Within MS-PBEl, copper tin antimonide (Cu4SnSb) in P4/mmm, tetragonal (remark: doubtful: it includes the strain energy of another functional's geometry) is found to have a formation energy of 0.09 eV per atom.
RuIn3 intermetallic in P42/mnm, tetragonal ((110) plane strained biaxially by -1%) was studied in PBEsol (remark: doubtful: the gap is so narrow that the bands may be crossed or inverted), where its calculated band gap equals 0.13 eV.
Pd5Sn intermetallic in C2, monoclinic was studied in r2SCAN, where its density equals 11.52 g/cm³, its mean distance to the nearest neighbour equals 2.790 Å, its lattice constant a equals 8.379 Å, its lattice constant b equals 4.838 Å, its lattice constant c equals 5.403 Å and its β of the conventional cell equals 121.1 °.
Within HSE06, L12 TiAl3 (+1% (001) biaxial strain, out-of-plane dimension fixed) is found to have a density of states within about 0.2 eV of the Fermi level of 0.501 states/eV per atom, a mean Fermi velocity of 5.799 10⁵ m/s, an energy relative to the unstrained cell of 2.503 meV/atom and a mean in-plane stress, positive in tension of 2.583 GPa.